According to r²SCAN, a Zn atom (bonded to 4 O and 1 H; to 4 O without the defect; 1.90 Å from the defect) at an O vacancy holding one H (charge -1; as H on metal; the missing O was bonded to 1 In and 3 Zn; nearest metals In at 1.4 Å, Zn at 2.2 Å, Zn at 2.4 Å, Zn at 3.0 Å and In at 3.2 Å) in InGaZnO₄ with an amorphous structure (remark: not checked against measurements; a learned potential made the glass; metals trap two of the electrons, and in HSE06 such forms are almost never as stable as charge +1; includes a lasting rearrangement of the glass; without the cell's charged background, about 0.2 eV higher per unit of positive charge; with the core hole its sign may differ) has an initial-state Zn 1s binding-energy shift (relative to its element's mean in the defect-free film) of -0.12 eV and an initial-state Zn 1s binding-energy shift (relative to the same atom without the defect) of -0.16 eV.